Relaxed structures from a DFT study of interstitial H near the interface of Si3N4 on GaN(1-100)

They can include metastable forms and reference structures, such as a clean host or a free molecule. Learned potentials proposed many of the starting structures, and made any amorphous part.

A periodic cell (Ga80H19N150Si50, charge -1), relaxed in r2SCAN:
299
Lattice="12.7344 0 0 0 10.3688 0 -0.7444 -0.0573 24.4299" pbc="T T T"
H 7.723 9.898 0.004
Ga 7.795 2.576 0.441
Ga 4.689 2.404 0.451
Ga 10.946 2.407 0.524
N 4.568 4.45 0.534
N 1.437 9.585 0.633
Ga 1.487 2.503 0.683
N 1.308 4.55 0.708
N 7.699 4.592 0.703
N 10.847 9.658 0.733
N 10.836 4.427 0.763
Ga 1.284 7.667 0.915
Ga 4.56 7.74 0.939
Ga 10.845 7.698 0.947
N 4.742 9.679 0.864
Ga 7.723 7.698 0.965
N 7.775 9.637 0.99
Ga 12.549 10.312 1.526
N 3.114 1.92 1.632
N 9.342 1.934 1.556
N 12.556 1.898 1.564
N 6.263 1.98 1.585
Ga 2.964 5.119 1.581
Ga 3.039 10.33 1.645
Ga 9.359 -0.002 1.75
Ga 6.112 5.114 1.687
Ga 9.285 5.117 1.74
Ga 12.451 5.118 1.694
Ga 6.227 0.046 1.797
N 2.922 7.069 1.764
N 6.111 7.051 1.846
N 9.285 7.056 1.891
N 12.425 7.076 1.861
Ga 9.344 2.546 3.444
Ga 12.53 2.528 3.436
N 12.534 9.705 3.434
Ga 3.034 2.554 3.461
Ga 6.189 2.563 3.455
N 2.978 4.506 3.452
N 6.134 4.502 3.516
N 12.499 4.479 3.521
N 2.984 9.689 3.483
N 9.311 4.485 3.556
Ga 2.944 7.727 3.573
Ga 6.135 7.744 3.622
Ga 12.485 7.748 3.624
N 6.173 9.706 3.594
N 9.358 9.703 3.568
Ga 9.315 7.742 3.653
N 1.407 1.925 4.378
N 4.604 1.925 4.422
N 7.767 1.927 4.418
N 10.943 1.918 4.395
Ga 1.377 5.134 4.405
Ga 4.542 5.151 4.433
Ga 1.383 10.341 4.384
Ga 4.558 10.344 4.445
Ga 10.969 10.339 4.426
Ga 7.722 5.149 4.463
Ga 10.916 5.134 4.46
N 1.36 7.091 4.489
N 4.53 7.103 4.501
N 7.715 7.098 4.536
N 10.907 7.089 4.539
Ga 7.767 10.349 4.476
Ga 1.391 2.559 6.237
N 1.379 9.7 6.233
Ga 4.58 2.571 6.265
Ga 7.755 2.567 6.269
Ga 10.94 2.552 6.256
N 1.386 4.51 6.257
N 4.557 4.521 6.275
N 7.726 4.513 6.294
N 10.916 4.502 6.298
Ga 1.368 7.741 6.305
Ga 7.724 7.749 6.345
Ga 10.911 7.738 6.346
Ga 4.545 7.753 6.32
N 4.548 9.708 6.274
N 7.755 9.703 6.291
N 10.956 9.696 6.267
Ga 6.152 -0.011 7.166
N -0.193 1.919 7.187
N 2.979 1.936 7.186
N 6.163 1.942 7.212
N 9.351 1.924 7.193
Ga -0.21 5.137 7.193
Ga 9.317 5.143 7.223
Ga 2.969 5.157 7.204
Ga 6.142 5.163 7.222
N -0.22 7.092 7.22
N 2.954 7.11 7.224
N 6.129 7.116 7.247
N 9.31 7.096 7.246
Ga -0.19 10.334 7.189
Ga 2.953 10.35 7.178
Ga 9.358 10.34 7.173
Ga -0.188 2.541 9.046
Ga 2.985 2.59 9.032
Ga 9.349 2.559 9.047
N -0.206 4.492 9.028
N 2.987 4.537 9.049
Ga -0.24 7.731 9.042
Ga 2.953 7.762 9.045
N -0.18 9.687 9.023
N 2.959 9.717 9.009
N 6.152 9.73 8.975
N 9.346 9.686 8.982
Ga 6.167 2.599 9.065
N 6.147 4.542 9.059
N 9.296 4.506 9.06
Ga 9.286 7.733 9.076
Ga 6.133 7.776 9.076
Ga 4.566 0.041 9.867
Ga 7.757 -0.009 9.869
Ga 10.915 5.103 9.943
N 1.353 7.1 9.943
N 10.893 7.055 9.931
Ga 10.937 10.298 9.908
N 1.421 1.917 9.986
N 10.952 1.883 9.962
N 4.558 1.999 10.003
N 7.764 1.953 9.992
Ga 1.38 5.141 9.959
Ga 4.578 5.183 10.013
Ga 7.712 5.164 10.039
N 4.534 7.135 9.979
N 7.695 7.115 10.033
Ga 1.397 10.332 9.992
N 7.756 9.697 11.632
N 4.611 9.788 11.636
N 10.906 4.413 11.741
Ga 1.293 7.747 11.749
N 10.947 9.597 11.684
Ga 1.459 2.536 11.832
Ga 10.978 2.471 11.821
N 1.407 4.48 11.777
Ga 10.83 7.657 11.754
Ga 4.483 7.831 11.781
N 1.427 9.705 11.849
Ga 7.804 2.61 11.857
Ga 4.567 2.684 11.868
N 4.609 4.63 11.875
N 7.66 4.561 11.895
Ga 7.65 7.774 11.893
Ga 6.222 0.06 12.538
N 6.177 1.982 12.641
N -0.306 6.977 12.622
Ga 9.36 10.162 12.616
N -0.096 1.868 12.744
Ga -0.234 4.979 12.705
N 2.85 7.113 12.703
Ga 3.133 -0.023 12.762
N 9.386 1.751 12.773
Ga 9.336 4.978 12.777
Ga 2.942 5.18 12.76
N 9.271 6.959 12.754
Ga -0.232 10.262 12.758
N 5.999 7.382 12.925
N 3.04 1.94 12.962
Ga 6.122 5.315 13.04
H 6.169 2.156 13.648
N 3.831 9.18 14.135
H 11.933 9.92 14.134
Si 2.656 7.999 14.231
N 8.944 9.218 14.193
N 9.306 3.906 14.349
N -0.301 4.068 14.341
Si -0.304 7.451 14.288
N 3.17 4.358 14.406
Si 9.271 7.565 14.436
Si 5.442 8.57 14.355
N 6.352 9.987 14.362
Si 9.573 2.212 14.499
Si -0.104 2.405 14.457
Si 2.916 2.671 14.638
N 1.048 8.49 14.593
N 10.876 7.554 14.947
N 6.019 5.014 14.979
N 11.161 1.802 15.109
Si 7.86 10.063 15.174
N 1.41 2.151 15.366
N 0.284 6.327 15.405
Si 4.48 4.432 15.515
N 8.418 6.348 15.47
H 11.165 0.94 15.641
N 8.54 1.262 15.585
N 2.85 7.177 15.699
N 5.556 7.582 15.74
N 4.279 2.66 15.793
Si 9.183 4.709 15.839
Si -0.348 4.858 15.842
H 10.934 7.355 15.941
Si 6.763 6.332 16.032
Si 1.246 7.497 16.103
H 7.317 3.554 16.296
N 10.78 4.897 16.491
N 7.678 9.056 16.531
Si 4.179 7.126 16.686
H 6.696 8.857 16.695
N 8.196 3.605 16.813
N 2.201 0.137 16.915
H 1.663 4.862 16.997
N 4.259 5.379 16.972
Si 1.613 1.795 17.13
N 0.721 4.525 17.168
Si 8.588 1.928 17.258
Si 4.429 2.244 17.465
N 0.737 8.092 17.557
H 9.894 9.783 17.564
N 6.6 6.276 17.883
Si 8.523 9.484 17.941
Si 0.99 9.789 17.888
N 4.765 0.597 18.023
N 12.018 10.031 18.036
N 2.865 2.542 18.132
Si 10.817 5.405 18.105
N 3.829 8.11 18.072
Si 3.399 9.851 18.099
N 0.252 2.067 18.222
N 10.031 2.121 18.171
N 5.623 3.293 18.234
Si 5.374 5.094 18.236
N 7.696 0.676 18.276
N 10.848 7.112 18.272
Si 12.032 8.275 18.488
Si 0.412 3.771 18.676
Si 11.455 1.179 18.82
H 2.316 6.216 18.825
Si 6.188 0.274 19.025
N 9.342 5.136 18.986
N 8.432 8.101 18.969
N 11.648 4.374 19.176
Si 6.844 7.52 19.278
N 2.076 9.85 19.259
Si 10.148 3.424 19.422
Si 9.511 6.848 19.39
Si 3.406 7.003 19.395
N 6.011 9.006 19.424
N 4.75 5.856 19.689
H 11.393 2.389 19.795
Si 5.808 2.78 19.907
Si 2.768 2.897 19.853
N 1.6 4.194 19.911
H 7.574 4.304 19.863
N -0.161 8.332 20.102
H 5.285 8.931 20.131
N 10.963 0.348 20.451
N 6.004 1.177 20.508
N 4.323 3.279 20.511
Si 1.46 8.906 20.523
N 6.99 3.837 20.569
N 2.814 7.82 20.807
N 2.094 1.816 20.977
N 9.484 2.813 20.966
N 9.973 6.901 21.013
N 6.874 7.209 21.004
H -0.589 3.22 21.082
Si 4.785 4.817 21.103
H 2.635 0.994 21.191
H 10.683 6.184 21.186
Si 11.849 9.453 21.216
H 7.099 6.26 21.272
Si 1.761 4.977 21.461
Si 10.619 1.656 21.589
N -0.627 2.472 21.768
N 0.689 9.762 21.827
Si 8.051 3.224 21.861
N 3.362 5.253 21.876
Si 1.008 2.286 22.209
Si 5.893 1.007 22.294
N 1.159 6.376 22.365
Si 9.793 7.798 22.417
Si 6.943 8.252 22.441
H 11.584 3.844 22.549
Si 2.641 7.413 22.495
N 11.014 8.995 22.628
N 1.263 3.904 22.669
N 5.587 4.832 22.684
N 8.525 9.007 22.662
N 5.749 9.575 22.669
N 7.124 2.099 22.902
N 8.455 4.589 22.862
N 11.468 4.822 22.883
N 2.706 9.151 23.109
N 10.119 1.281 23.245
N 4.445 1.242 23.317
Si 0.347 5.17 23.428
Si 4.086 5.278 23.435
Si 1.24 10.044 23.395
Si 9.842 9.982 23.421
Si 7.001 5.319 23.521
Si 4.193 9.909 23.531
N 1.141 1.356 23.612
Si 9.962 5.127 23.586
N 3.755 6.907 23.698
N 6.894 7.016 23.652
N 9.876 6.784 23.76
H 0.034 6.791 24.098

A periodic cell (Ga80H19N150Si50, charge -1), relaxed in r2SCAN:
299
Lattice="12.7344 0 0 0 10.3688 0 -0.7444 -0.0573 24.4299" pbc="T T T"
Ga 4.677 2.423 0.431
Ga 7.774 2.594 0.435
Ga 10.928 2.437 0.513
N 4.549 4.469 0.535
Ga 1.455 2.519 0.645
N 1.41 9.602 0.629
N 1.28 4.569 0.705
N 7.684 4.611 0.702
N 10.825 9.688 0.689
N 10.815 4.456 0.76
N 4.723 9.693 0.845
Ga 1.26 7.681 0.903
Ga 7.7 7.716 0.944
Ga 10.823 7.724 0.926
Ga 4.541 7.752 0.913
N 7.755 9.655 0.973
N 9.327 1.951 1.539
Ga 12.525 10.333 1.511
N 3.085 1.932 1.59
N 12.529 1.919 1.551
N 6.243 1.994 1.574
Ga 2.944 5.135 1.572
Ga 3.02 10.339 1.627
Ga 9.341 0.014 1.73
Ga 6.094 5.13 1.681
Ga 9.265 5.139 1.74
Ga 12.428 5.142 1.696
N 2.903 7.086 1.748
Ga 6.206 0.059 1.782
N 6.091 7.068 1.83
N 9.265 7.079 1.874
N 12.397 7.099 1.854
Ga 12.512 2.544 3.427
Ga 3.015 2.564 3.434
Ga 6.173 2.577 3.444
Ga 9.33 2.561 3.435
N 2.962 4.518 3.44
N 12.515 9.723 3.421
N 6.12 4.516 3.51
N 12.483 4.495 3.517
N 2.969 9.704 3.469
N 9.297 4.501 3.551
Ga 2.929 7.74 3.559
Ga 6.119 7.757 3.609
Ga 9.3 7.757 3.641
Ga 12.467 7.765 3.618
N 6.158 9.72 3.581
N 9.345 9.72 3.55
N 1.392 1.938 4.362
N 4.584 1.938 4.405
N 7.753 1.94 4.407
N 10.927 1.932 4.388
Ga 1.364 5.146 4.4
Ga 4.527 5.162 4.426
Ga 1.368 10.353 4.373
Ga 4.544 10.356 4.434
Ga 10.953 10.353 4.418
Ga 7.753 -0.008 4.465
Ga 10.901 5.148 4.459
Ga 7.707 5.161 4.459
N 1.345 7.105 4.478
N 4.515 7.115 4.49
N 7.7 7.112 4.525
N 10.89 7.104 4.532
Ga 1.382 2.568 6.227
N 1.371 9.71 6.222
Ga 4.568 2.58 6.254
Ga 7.745 2.576 6.263
Ga 10.93 2.562 6.252
N 1.377 4.52 6.251
N 4.548 4.531 6.268
N 7.717 4.523 6.29
N 10.907 4.512 6.295
Ga 10.9 7.748 6.342
Ga 1.359 7.751 6.299
Ga 4.535 7.763 6.313
Ga 7.714 7.758 6.338
N 4.54 9.718 6.264
N 7.747 9.713 6.28
N 10.946 9.706 6.259
Ga 2.946 -0.011 7.172
Ga 6.144 -0.003 7.161
N -0.201 1.927 7.18
N 2.97 1.945 7.178
N 9.341 1.932 7.189
N 6.152 1.951 7.204
Ga -0.218 5.145 7.191
Ga 2.961 5.165 7.201
Ga 6.132 5.171 7.22
Ga 9.307 5.151 7.223
N 2.946 7.119 7.219
N 6.12 7.125 7.242
N 9.3 7.104 7.243
N 12.505 7.1 7.215
Ga -0.198 10.342 7.183
Ga 9.348 10.347 7.169
Ga -0.191 2.545 9.043
Ga 2.981 2.596 9.028
Ga 9.344 2.562 9.047
N -0.21 4.496 9.025
N 2.984 4.545 9.046
Ga -0.243 7.735 9.041
Ga 2.952 7.768 9.044
N -0.183 9.691 9.018
N 2.958 9.724 9.003
N 6.15 9.736 8.97
N 9.342 9.69 8.978
Ga 6.161 2.605 9.063
N 6.143 4.548 9.057
N 9.292 4.51 9.06
Ga 9.281 7.736 9.075
Ga 6.129 7.781 9.075
Ga 4.566 0.048 9.867
Ga 7.755 -0.006 9.871
Ga 10.912 5.104 9.945
N 1.351 7.104 9.941
N 10.889 7.056 9.93
Ga 10.934 10.299 9.905
N 1.419 1.921 9.983
N 10.949 1.885 9.96
N 4.554 2.006 10.002
N 7.76 1.956 9.992
Ga 1.378 5.144 9.959
Ga 4.575 5.19 10.017
Ga 7.708 5.167 10.043
N 4.532 7.142 9.982
N 7.691 7.118 10.035
Ga 1.396 10.335 9.99
N 7.761 9.697 11.636
N 4.617 9.797 11.635
N 10.906 4.408 11.744
N 10.948 9.593 11.681
Ga 1.465 2.536 11.834
Ga 10.984 2.465 11.823
N 1.409 4.481 11.776
Ga 1.301 7.747 11.751
Ga 10.833 7.652 11.757
Ga 4.49 7.84 11.791
N 1.435 9.705 11.847
Ga 7.804 2.61 11.859
Ga 4.566 2.691 11.873
N 4.61 4.636 11.88
N 7.66 4.561 11.9
Ga 7.65 7.773 11.9
Ga 6.227 0.062 12.544
N 6.177 1.985 12.643
N -0.301 6.969 12.618
Ga 9.364 10.155 12.621
N -0.089 1.855 12.743
Ga -0.231 4.968 12.708
N 2.858 7.122 12.705
Ga -0.226 10.253 12.749
Ga 3.142 -0.011 12.765
N 9.39 1.746 12.777
Ga 9.336 4.971 12.782
Ga 2.941 5.188 12.766
N 9.274 6.953 12.761
N 6.005 7.389 12.937
N 3.039 1.952 12.973
Ga 6.12 5.323 13.053
H 6.166 2.161 13.651
N 3.845 9.193 14.132
H 11.957 9.895 14.129
Si 2.676 8.008 14.238
N 8.97 9.208 14.206
N -0.304 4.039 14.339
Si -0.288 7.422 14.289
N 9.304 3.896 14.359
N 3.152 4.381 14.417
Si 9.283 7.551 14.446
Si 5.451 8.588 14.383
N 6.379 9.996 14.368
Si 9.592 2.205 14.5
Si -0.086 2.381 14.462
N 1.056 8.462 14.603
Si 2.914 2.69 14.659
N 6.014 5.036 14.991
N 10.892 7.511 14.955
N 11.177 1.782 15.114
Si 7.885 10.059 15.186
N 1.413 2.146 15.397
N 0.316 6.276 15.381
Si 4.466 4.467 15.531
N 8.425 6.339 15.492
H 11.174 0.878 15.571
N 8.596 1.247 15.609
N 2.887 7.186 15.701
N 4.279 2.7 15.794
Si 9.185 4.696 15.849
Si -0.345 4.825 15.841
N 5.565 7.611 15.775
H 10.949 7.3 15.946
Si 6.757 6.344 16.048
Si 1.277 7.441 16.087
H 7.33 3.534 16.478
N 10.79 4.849 16.497
N 7.69 9.061 16.544
Si 4.183 7.174 16.742
H 6.704 8.897 16.726
N 8.27 3.572 16.873
N 2.282 0.127 16.964
N 4.27 5.413 16.991
H 1.589 4.891 17.125
Si 1.65 1.724 17.162
N 0.647 4.528 17.238
Si 8.682 1.898 17.285
Si 4.457 2.244 17.451
N 0.77 8 17.549
H 9.928 9.757 17.517
Si 1.056 9.702 17.801
N 6.626 6.269 17.905
Si 8.564 9.476 17.935
N 12.036 9.945 17.902
N 4.872 0.653 17.958
N 2.875 2.529 18.141
Si 10.881 5.335 18.11
N 5.639 3.328 18.223
N 3.839 8.088 18.16
N 7.807 0.694 18.285
N 0.243 2.016 18.263
N 10.133 2.132 18.257
Si 5.372 5.109 18.257
N 10.909 7.024 18.272
Si 12.061 8.226 18.445
Si 3.499 9.887 18.496
Si 11.524 1.046 18.684
Si 0.381 3.702 18.722
H 2.32 6.157 18.846
Si 6.26 0.313 18.973
N 9.345 5.126 18.958
N 8.522 8.082 18.953
N 11.589 4.229 19.247
Si 6.914 7.532 19.243
N 6.158 9.031 19.297
N 1.895 9.825 19.263
Si 9.973 3.521 19.399
Si 9.565 6.828 19.379
Si 3.394 6.961 19.425
N 4.733 5.809 19.725
H 5.288 8.975 19.827
Si 5.817 2.769 19.877
Si 2.771 2.863 19.858
N 1.575 4.152 19.928
H 7.498 4.394 19.907
H 4.057 9.947 19.91
N -0.249 8.317 20.085
N 11.029 0.45 20.347
N 6.11 1.189 20.491
N 4.329 3.212 20.509
Si 1.381 8.858 20.514
N 6.948 3.866 20.588
N 2.726 7.768 20.814
N 9.44 2.83 20.917
H 12.063 3.329 20.937
N 2.079 1.79 20.979
N 9.953 6.856 21.015
N 6.865 7.233 20.97
Si 4.773 4.751 21.115
H 2.628 0.98 21.223
H 10.672 6.16 21.231
Si 11.817 9.484 21.16
H 6.91 6.267 21.257
Si 10.599 1.698 21.539
Si 1.743 4.951 21.475
N 12.073 2.526 21.557
N 0.636 9.716 21.83
Si 8.014 3.234 21.864
N 3.342 5.146 21.893
Si 0.937 2.292 22.139
Si 5.885 1.013 22.263
N 1.146 6.352 22.388
Si 9.743 7.812 22.381
Si 6.899 8.266 22.412
H 11.54 3.88 22.466
Si 2.583 7.452 22.509
N 10.931 9.046 22.532
N 8.476 9.024 22.636
N 1.196 3.883 22.669
N 5.573 4.833 22.694
N 5.721 9.592 22.66
N 7.111 2.104 22.903
N 8.438 4.595 22.861
N 11.433 4.822 22.873
N 2.666 9.179 23.108
N 10.116 1.313 23.187
N 4.425 1.263 23.292
Si 0.314 5.159 23.429
Si 4.064 5.283 23.428
Si 9.796 10.014 23.376
Si 1.181 10.055 23.381
Si 6.982 5.332 23.517
Si 4.167 9.931 23.509
N 0.987 1.363 23.555
Si 9.935 5.149 23.582
N 6.868 7.03 23.63
N 9.866 6.812 23.735
N 3.727 6.917 23.666
H -0.004 6.829 24.08
H 6.949 9.855 24.416

A periodic cell (Ga80H19N150Si50, charge -1), relaxed in r2SCAN:
299
Lattice="12.7344 0 0 0 10.3688 0 -0.7444 -0.0573 24.4299" pbc="T T T"
Ga 4.686 2.393 0.449
Ga 7.784 2.574 0.442
Ga 10.939 2.422 0.514
Ga 1.468 2.491 0.64
N 4.564 4.433 0.55
N 1.433 9.585 0.628
N 1.295 4.543 0.699
N 7.694 4.592 0.708
N 10.847 9.669 0.691
N 10.826 4.442 0.757
Ga 1.275 7.662 0.903
Ga 4.555 7.729 0.941
Ga 10.842 7.705 0.924
N 4.734 9.667 0.856
Ga 7.715 7.699 0.96
N 7.77 9.638 0.979
N 9.339 1.936 1.543
Ga 12.544 10.315 1.512
N 3.093 1.908 1.598
N 12.543 1.902 1.551
N 6.257 1.973 1.585
Ga 2.955 5.114 1.576
Ga 3.031 10.317 1.636
Ga 9.36 -0.002 1.73
Ga 6.108 5.109 1.693
Ga 9.28 5.123 1.741
Ga 12.442 5.125 1.692
Ga 6.22 0.039 1.789
N 6.11 7.046 1.847
N 2.913 7.064 1.762
N 9.285 7.063 1.877
N 12.413 7.081 1.858
Ga 3.024 2.547 3.439
Ga 9.342 2.546 3.438
Ga 12.524 2.529 3.426
N 2.972 4.5 3.445
N 12.529 9.708 3.423
Ga 6.185 2.56 3.454
N 6.132 4.498 3.52
N 12.494 4.48 3.515
N 2.98 9.687 3.477
N 9.309 4.486 3.553
Ga 2.938 7.723 3.569
Ga 6.133 7.742 3.623
Ga 9.315 7.743 3.644
Ga 12.48 7.75 3.62
N 6.17 9.704 3.588
N 9.359 9.705 3.552
N 1.401 1.924 4.367
N 4.594 1.923 4.41
N 7.766 1.926 4.413
N 10.939 1.92 4.391
Ga 1.373 5.132 4.403
Ga 4.537 5.147 4.43
Ga 1.378 10.34 4.378
Ga 4.555 10.341 4.44
Ga 10.966 10.34 4.42
Ga 7.721 5.148 4.464
Ga 10.914 5.136 4.46
N 1.354 7.09 4.486
N 4.526 7.1 4.498
N 7.718 7.098 4.532
N 10.903 7.091 4.537
Ga 7.767 10.347 4.468
Ga 1.389 2.558 6.231
N 1.378 9.7 6.228
Ga 4.577 2.569 6.258
Ga 7.756 2.566 6.268
Ga 10.94 2.553 6.254
N 1.384 4.51 6.254
N 4.556 4.52 6.273
N 7.729 4.513 6.295
N 10.917 4.502 6.297
Ga 1.366 7.741 6.303
Ga 7.727 7.748 6.344
Ga 10.91 7.739 6.345
Ga 4.543 7.752 6.318
N 4.548 9.708 6.27
N 7.758 9.702 6.284
N 10.956 9.697 6.262
Ga 6.153 -0.012 7.162
N -0.193 1.92 7.185
N 2.977 1.936 7.181
N 6.162 1.942 7.206
N 9.352 1.924 7.194
Ga -0.21 5.137 7.195
Ga 9.319 5.143 7.228
Ga 2.968 5.157 7.203
Ga 6.142 5.162 7.221
N -0.221 7.093 7.222
N 2.953 7.11 7.223
N 6.13 7.115 7.243
N 9.312 7.096 7.249
Ga -0.191 10.335 7.187
Ga 2.952 10.35 7.175
Ga 9.359 10.339 7.173
Ga -0.187 2.543 9.049
Ga 2.986 2.591 9.03
N -0.203 4.494 9.031
N 2.989 4.539 9.048
Ga -0.238 7.733 9.046
Ga 2.954 7.764 9.046
N -0.179 9.689 9.023
N 2.96 9.72 9.007
N 6.156 9.73 8.972
N 9.351 9.686 8.982
Ga 6.17 2.599 9.063
Ga 9.354 2.558 9.051
N 6.152 4.542 9.057
N 9.303 4.506 9.066
Ga 9.293 7.732 9.081
Ga 6.136 7.776 9.074
Ga 4.57 0.041 9.865
Ga 7.762 -0.01 9.872
N 1.356 7.104 9.947
N 10.899 7.056 9.943
Ga 10.939 10.298 9.914
N 1.423 1.921 9.988
N 10.955 1.886 9.971
N 4.561 2 9.999
N 7.768 1.953 9.994
Ga 1.384 5.144 9.963
Ga 10.921 5.103 9.955
Ga 4.582 5.185 10.011
Ga 7.717 5.162 10.043
N 4.536 7.136 9.977
N 7.698 7.114 10.032
Ga 1.398 10.335 9.994
N 7.763 9.697 11.636
N 4.617 9.789 11.633
N 10.952 9.599 11.69
Ga 1.464 2.542 11.836
Ga 10.985 2.472 11.834
N 10.918 4.416 11.758
N 1.414 4.487 11.781
Ga 10.843 7.658 11.77
Ga 1.299 7.756 11.755
Ga 4.488 7.833 11.782
Ga 7.812 2.605 11.863
Ga 4.572 2.687 11.865
N 4.618 4.633 11.872
N 7.67 4.556 11.898
Ga 7.655 7.774 11.893
N 1.428 9.714 11.851
Ga 6.227 0.06 12.54
N 6.18 1.983 12.64
N -0.289 6.99 12.647
Ga 9.365 10.157 12.63
Ga -0.221 4.995 12.721
N 2.855 7.12 12.709
Ga 3.139 -0.02 12.761
N 9.392 1.746 12.79
N -0.088 1.886 12.762
Ga 9.342 4.973 12.789
Ga 2.952 5.186 12.761
N 9.273 6.955 12.756
Ga -0.226 10.272 12.776
N 6.006 7.382 12.921
N 3.046 1.943 12.959
Ga 6.131 5.312 13.041
H 6.167 2.158 13.648
N 3.843 9.188 14.136
H 11.903 9.923 14.136
Si 2.662 8.009 14.239
N 8.941 9.207 14.206
Si -0.284 7.483 14.316
N 9.315 3.899 14.364
N -0.246 4.109 14.375
N 3.192 4.357 14.4
Si 9.272 7.555 14.437
Si 5.453 8.572 14.355
N 6.361 9.994 14.366
Si 9.592 2.205 14.519
Si -0.086 2.435 14.475
Si 2.931 2.674 14.636
N 1.062 8.541 14.6
N 10.876 7.536 14.941
N 6.043 4.996 14.978
N 11.183 1.82 15.123
Si 7.865 10.06 15.191
N 1.431 2.151 15.37
Si 4.5 4.418 15.511
N 8.433 6.338 15.488
N 0.293 6.406 15.48
H 11.212 0.947 15.641
N 8.587 1.243 15.626
N 2.852 7.204 15.709
N 5.565 7.564 15.725
N 4.292 2.648 15.786
Si 9.203 4.697 15.856
Si -0.321 4.916 15.87
H 10.928 7.357 15.938
Si 6.771 6.32 16.031
Si 1.268 7.606 16.158
H 7.353 3.511 16.395
N 10.799 4.866 16.509
N 7.639 9.059 16.545
Si 4.191 7.109 16.676
H 6.653 8.877 16.7
N 8.259 3.572 16.861
N 4.279 5.366 16.961
N 2.117 0.14 17.101
Si 1.595 1.788 17.123
H 1.565 5.111 17.214
Si 8.664 1.897 17.311
N 0.669 4.639 17.262
Si 4.418 2.23 17.46
H 9.867 9.769 17.512
N 0.843 8.118 17.666
N 11.884 9.922 17.784
N 6.61 6.258 17.89
Si 8.514 9.475 17.935
N 4.777 0.588 18.005
N 0.143 2.153 18.073
N 2.849 2.564 18.114
Si 10.866 5.351 18.125
N 3.882 8.07 18.071
Si 3.424 9.809 18.124
N 5.623 3.279 18.229
Si 5.375 5.079 18.238
Si 0.951 9.896 18.246
N 7.727 0.676 18.302
N 10.097 2.128 18.292
N 10.89 7.043 18.28
Si 12.041 8.259 18.377
Si 11.56 1.011 18.698
Si 0.361 3.763 18.693
H 2.353 6.176 18.766
Si 6.199 0.276 19.015
N 9.323 5.136 18.961
N 8.452 8.086 18.957
N 11.574 4.255 19.27
Si 6.856 7.511 19.269
H 0.415 0.446 19.408
Si 9.964 3.521 19.404
Si 9.533 6.848 19.369
Si 3.414 6.958 19.381
N 6.043 9.007 19.414
N 2.324 9.743 19.424
N 4.751 5.816 19.701
Si 2.748 2.905 19.829
Si 5.783 2.763 19.899
N 1.578 4.211 19.903
H 7.496 4.346 19.889
N -0.155 8.413 20.01
H 5.29 8.928 20.091
N 10.968 0.43 20.374
N 6.011 1.17 20.505
N 4.301 3.251 20.502
N 6.943 3.839 20.585
Si 1.503 8.818 20.554
H 2.267 0.832 20.771
N 2.78 7.654 20.837
N 2.03 1.806 20.899
N 9.437 2.836 20.933
H 12.07 3.273 20.91
N 9.974 6.878 20.995
N 6.873 7.202 20.995
Si 4.775 4.778 21.116
Si 11.864 9.514 21.145
H 10.683 6.165 21.184
H 7.045 6.247 21.272
Si 10.579 1.683 21.546
Si 1.75 4.953 21.467
N 12.061 2.5 21.57
N 0.695 9.72 21.811
Si 8.014 3.227 21.869
N 3.349 5.161 21.913
Si 0.939 2.263 22.12
Si 5.873 0.998 22.286
H 11.549 3.851 22.447
N 1.146 6.332 22.401
Si 9.793 7.81 22.379
Si 6.933 8.248 22.43
Si 2.624 7.37 22.532
N 10.986 9.041 22.53
N 1.218 3.854 22.643
N 8.513 9.008 22.642
N 5.585 4.816 22.696
N 5.736 9.567 22.661
N 7.108 2.091 22.902
N 8.442 4.59 22.861
N 11.446 4.79 22.871
N 2.69 9.122 23.107
N 10.113 1.304 23.201
N 4.431 1.23 23.318
Si 0.325 5.117 23.423
Si 4.082 5.243 23.449
Si 1.217 10.032 23.379
Si 9.832 9.999 23.378
N 1.009 1.341 23.545
Si 6.991 5.319 23.526
Si 4.177 9.896 23.519
Si 9.951 5.133 23.576
N 6.89 7.016 23.647
N 9.9 6.798 23.727
N 3.754 6.874 23.71
H 0.014 6.817 24.084
H 6.966 9.837 24.422
